Computed values

magnesium silver aluminum telluride (Mg2AgAlTe4) [I-42m] by DFT-HSE06 → volume 32 Å³ per atom
SiC2N4 [Pn-3m], biaxial ε_∥ = +3.6%, (111) plane by evGW@r2SCAN (remark: doubtful: the step to a band edge, which was taken from another method's bands, may not hold here) → calculated band gap 7.2 eV
ordered Sn0.25Ge0.125Si0.625 [Imm2] by HISS → calculated band gap 0.8 eV
Cd3SnSSe3 [I4mm] by DFT-r2SCAN → reflectance at 589 nm 39.70 %, refractive index at 589 nm 3.478, extinction coefficient at 589 nm 1.737, refractive index at 193 nm 1.341, extinction coefficient at 193 nm 1.833